Calculated properties

W3Ag2 (C2/m), (110) surface, 8.4 Å film
functional: PBEsol
work function φ: 5.04 eV

silicon carbide (SiC) (Amm2), (010) facet, 12.6 Å thick film
functional: r²SCAN
work function φ: 4.32 eV
experiment: SiC (hexagonal, P63mc): work function = 4.4 eV (300 K)